Simulation summary

Compound & Space group & System & Functional & Remark & Result \\
\hline
antiferrodistortive SrTiO$_{3}$ & - & Co$_{\mathrm{Ti}}$ center, charge state 0, total spin 1/2, approximate point group C1 & PBEsol on HSE06 geometries & some of the distortion may be the host's own & sum of Co atomic spin populations 0.73 electrons; sum of O atomic spin populations 0.28 electrons; sum of Sr atomic spin populations 0.01 electrons; sum of Ti atomic spin populations -0.02 electrons \\
C-type Y$_{2}$O$_{3}$ & - & Co$_{\mathrm{Y}}$ center, spin-3 defect with charge +2, at the yttrium site surrounded by 6 oxygen atoms at an average of 2.28 Å, symmetry close to C1 & HSE & a lower, rearranged state exists & sum of Co atomic spin populations 3.31 electrons; sum of O atomic spin populations 2.69 electrons; sum of Y atomic spin populations 0.01 electrons \\
MgO & Fm-3m & Co on Mg's site, charge 0, spin 3/2, about D2h symmetry & PBEsol on HSE06 geometries & a mean over unlike nuclei or directions; another electronic state than HSE06's & sum of Co atomic spin populations 2.55 electrons; sum of Mg atomic spin populations 0.02 electrons; sum of O atomic spin populations 0.42 electrons \\
diamond cubic Si & Fd-3m & Zn on Si's site next to interstitial Co, charge 0, spin 1/2, about Cs symmetry & HSE & the ground state is unsure; may be spin-contaminated & sum of Co atomic spin populations 1.71 electrons; sum of Si atomic spin populations -0.65 electrons; sum of Zn atomic spin populations -0.06 electrons \\
HfSiO4 & I41/amd & Co on Hf's site, charge -3, spin 1, about C2v symmetry & HSE & - & sum of Co atomic spin populations 1.96 electrons; sum of Hf atomic spin populations -0.01 electrons; sum of O atomic spin populations 0.06 electrons; sum of Si atomic spin populations 0.00 electrons \\